Calculated properties

According to HSE06, CsVO3 [Pbcm] has a calculated smallest direct band-gap energy E_g,dir of 4.73 eV.
At the HSE06 level, Pd2Se3 [Pmmn] shows a calculated smallest direct band-gap energy E_g,dir of 1.02 eV.
At the HSE06+D3 level, Bi2TeS2 [R-3m] shows a calculated smallest direct band-gap energy E_g,dir of 1.77 eV, a calculated band gap including spin-orbit coupling of 0.54 eV, a density of 7.40 g/cm^3 and a decomposition energy (negative if stable) of 93 meV per atom.
At the HSE06 level, MgSO4 [Cmcm] shows a calculated smallest direct band-gap energy E_g,dir of 8.04 eV.
According to r2SCAN+rVV10, tetragonal AgAsGa₂Se₂ [I4̄m2, tetragonal] has a calculated smallest direct band-gap energy E_g,dir of 0.37 eV.
According to HSE06, orthorhombic CdN₂Si [Pna2₁, orthorhombic] has a calculated smallest direct band-gap energy E_g,dir of 3.35 eV.
At the HSE06 level, orthorhombic AlLa₃S₆ [Cmc2₁, orthorhombic] shows a calculated smallest direct band-gap energy E_g,dir of 3.06 eV.
According to HSEsol, cubic MoN₄Sc₃ [I4̄3m, cubic] has a calculated smallest direct band-gap energy E_g,dir of 1.57 eV and a density of 5.64 g/cm^3.